Simulation summary

Ta2MnS2Se4 in #156, spins alternating (10-10) planes by r2SCAN+rVV10 (remark: doubtful: it includes the strain energy of another functional's geometry) → energy referenced to the solution from a ferromagnetic initial guess -217.0 meV per Mn atom
MnGe in #191, no spin by LDA+SOC (remark: doubtful: it includes the strain energy of another functional's geometry) → energy referenced to the solution from a ferromagnetic initial guess 1.71 meV per Mn atom
Y2MnS4 in Cmc21, no spin by GGA-PBEsol (remark: doubtful) → energy referenced to the solution from a ferromagnetic initial guess 696.7 meV per Mn atom
MnBr3 in #148, spins alternating (10-10) planes by vdW-DF-cx (remark: doubtful: it includes the strain energy of another functional's geometry) → energy referenced to the solution from a ferromagnetic initial guess -57.30 meV per Mn atom
Li5MnPt6 in #71, no spin by r²SCAN (remark: doubtful: it includes the strain energy of another functional's geometry) → energy referenced to the solution from a ferromagnetic initial guess 2127 meV per Mn atom
ZnCdMnNbO6 in #1, spins alternating (100) planes by r2SCAN+rVV10 (remark: doubtful: it includes the strain energy of another functional's geometry) → energy referenced to the solution from a ferromagnetic initial guess -2.62 meV per Mn atom
MnGeSe4 in #10, spins alternating (010) planes by DFT-LDA (remark: doubtful: it includes the strain energy of another functional's geometry) → energy referenced to the solution from a ferromagnetic initial guess 59.43 meV per Mn atom
MnAuZn6 in P4/mmm, spins alternating (100) planes by r²SCAN (remark: doubtful: it includes the strain energy of another functional's geometry) → energy referenced to the solution from a ferromagnetic initial guess 111.1 meV per Mn atom
ZrMn6AlIn3Sn2 in #187, spins alternating (0001) planes by r²SCAN (remark: doubtful: it includes the strain energy of another functional's geometry) → energy referenced to the solution from a ferromagnetic initial guess 12.40 meV per Mn atom
LaMnAl6 in #123, spins alternating (001) planes by HSE (remark: doubtful: it includes the strain energy of another functional's geometry) → energy referenced to the solution from a ferromagnetic initial guess 1.81 meV per Mn atom
Mn2Pd4SiGe in #38, spins alternating (110) planes by r²SCAN (remark: doubtful: it includes the strain energy of another functional's geometry) → energy referenced to the solution from a ferromagnetic initial guess 60.69 meV per Mn atom
KMnBiCl6 in #149, spins alternating (10-11) planes by BEEF-vdW (remark: doubtful: it includes the strain energy of another functional's geometry) → energy referenced to the solution from a ferromagnetic initial guess -1.75 meV per Mn atom